{"formula": "ordered W0.5Mo0.5S0.75Se1.25", "sg": "P3m1", "case": "Cr_Mo (site 1 of 2), 1/6 substitution", "xc": "LDA", "remark": "doubtful", "calculated largest gap near EF [eV]": 0.250, "calculated HOMO-LUMO gap [eV]": 0.250}